We ran HSE06 ΔSCF on r²SCAN+rVV10 geometries on a C atom (bonded to 2 H and 2 C) of intact adsorbed (3-aminopropyl)triethoxysilane on (-111)-oriented monoclinic HfO2 after surface hydroxylation (2.3 × 10¹⁴ terminal and 2.3 × 10¹⁴ bridging OH groups/cm²) (at a coverage of 0.76/nm²) (remark: its lab check passed, but had no case like this; partly dissociated, with a bond stretched by over 18%; a bond of the surface opens) and found that its C 1s binding energy (referenced to the vacuum level of the adsorbate-free surface, calibrated to one measured line) is 289.84 eV.
We ran PBEsol ΔSCF on r²SCAN+rVV10 geometries on a C atom (bonded to 3 H and C) of intact adsorbed EtOH on pristine AlN(10-10) (at a coverage of 1.08/nm²) (remark: its lab check passed, but had no case like this; at best metastable, as a reacted form is lower) and found that its C 1s binding energy (referenced to the vacuum level of the adsorbate-free surface, calibrated to one measured line) is 290.59 eV.
When a C atom (bonded to O and Ru, and to 3 Mo of the surface; one of 3 alike) of intact adsorbed tricarbonyl(2,3-dimethylbutadiene)ruthenium on bare Mo(110) slab (at a coverage of 0.89/nm²) is calculated with RPBE ΔSCF on r²SCAN+rVV10 geometries (remark: its lab check passed, but had no case like this; at best metastable, as a reacted form is lower), the E_B(C 1s) (E_F = 0, calibrated to one experimental line) is 284.77 eV.
We ran r²SCAN ΔSCF on r²SCAN+rVV10 geometries on a C atom (bonded to 3 H and N; C-N 1.47 Å; one of 6 alike) of intact adsorbed Ti(NMe2)4 on pristine RuAl(110) (at a coverage of 1.00/nm²) (remark: its lab check passed, but had no case like this) and found that its E_B(C 1s) (E_F = 0, calibrated to one experimental line) is 285.42 eV.
We ran PBEsol ΔSCF on r²SCAN+rVV10 geometries on a C atom (in a molecule with no bond to the surface; bonded to 2 H, C and Si) of intact adsorbed Si(nPr)Cl3 on amorphous SiO2 with 4.1 OH per nm² (coverage 0.69 per nm²) (remark: its lab check passed, but had no case like this; one small patch, and a learned potential made the glass; the surface is metastable, as it has a lower form) and found that its C 1s binding energy (referenced to the vacuum level of the adsorbate-free surface, calibrated to one measured line) is 289.87 eV.
When a C atom (bonded to 3 H and C) of intact adsorbed acetic acid on bare Rh(111) slab (at a coverage of 1.01/nm²) is calculated with r²SCAN ΔSCF on r²SCAN+rVV10 geometries (remark: the hole is probably overscreened in this small cell; a charge-transfer final state, so the main line may lie higher), the E_B(C 1s) (E_F = 0, calibrated to one experimental line) is 285.93 eV.
We ran HSE06 ΔSCF on r²SCAN+rVV10 geometries on a C atom (in C13H17HfO; bonded to H, 2 C and Hf; one of 8 alike) of the adsorbed product of the step N-H* + Hf(MeCp)2Me(OMe) → N-Hf(MeCp)2(OMe)* + CH4 on (0001)-oriented β-Si3N4 with surface concentrations of 6.0 × 10¹⁴ NH2/cm² and 6.0 × 10¹⁴ NH/cm² (at a coverage of 0.67/nm²) (remark: its lab check passed, but had no case like this; the product may have lower forms) and found that its C 1s binding energy (referenced to the vacuum level of the adsorbate-free surface, calibrated to one measured line) is 288.84 eV.
We ran r²SCAN ΔSCF on r²SCAN+rVV10 geometries on a C atom (bonded to 3 H and C) of intact adsorbed EtSH on pristine p(2×2)-reconstructed Ge(100) with buckled dimers (at a coverage of 0.78/nm²) (remark: its lab check passed, but had no case like this) and found that its C 1s binding energy (referenced to the vacuum level of the adsorbate-free surface, calibrated to one measured line) is 290.25 eV.
We ran r²SCAN ΔSCF on r²SCAN+rVV10 geometries on a C atom (bonded to 3 H and C; one of 2 alike) of gaseous methoxo(methyl)bis(methylcyclopentadienyl)hafnium (Hf(MeCp)2Me(OMe)) (free molecule) (remark: its lab check passed, but lacked some of these elements) and found that its C 1s ionization potential (IP, relative to vacuum, aligned to one experimental line) is 290.45 eV, its ΔE_B(C 1s) relative to C bound to 4 H in CH4(g) is -0.39 eV, its C 1s BE shift, initial-state part (reference: C bonded to 4 H in gas-phase CH4) is 0.45 eV and its C 1s core-level shift minus its initial-state part, relative to C bonded to 4 H in gas-phase CH4 is -0.84 eV.
When a C atom (in C3H9Si; bonded to 3 H and Si; C-Si 1.92 Å) of reacted SiMe3Cl (split into C3H9Si (on Ta) and Cl (on Ta)) on bare, distorted (100) surface of cubic TaN (at a coverage of 0.65/nm²) is calculated with PBEsol ΔSCF on r²SCAN+rVV10 geometries (remark: its lab check passed, but had no case like this; the thin slab distorts; the surface is metastable, as it has a lower form; the slab is probably too thin, so it may be 0.4 eV off; other products may be lower), the E_B(C 1s) (E_F = 0, calibrated to one experimental line) is 284.27 eV.
We ran PBEsol ΔSCF on r²SCAN+rVV10 geometries on a C atom (in C4F5; bonded to 2 F and C; 1.9 Å above the adsorbate-free surface's top heavy atom) of reacted hexafluorobutadiene (split into C4F5 (on Si) and F (on Si)) on (2×1)-reconstructed Si(100) surface with one Si–OH and one Si–H per dimer, all Si–OH on the same side of the row (at a coverage of 0.85/nm²) (remark: its lab check passed, but had no case like this; other products may be lower; less sure, as electrons probably drifted into a level that the hole pulls down) and found that its C 1s binding energy (referenced to the vacuum level of the adsorbate-free surface, calibrated to one measured line) is 293.69 eV.
We ran r²SCAN ΔSCF on r²SCAN+rVV10 geometries on a C atom (bonded to O and Ru, and to Cu of the surface; one of 2 alike) of intact adsorbed tricarbonyl(1,3-cyclohexadiene)ruthenium on bare Cu(111) (coverage 1.14 per nm²) (remark: its lab check passed, but had no case like this; at best metastable, as a reacted form is lower) and found that its E_B(C 1s) (E_F = 0, calibrated to one experimental line) is 285.97 eV.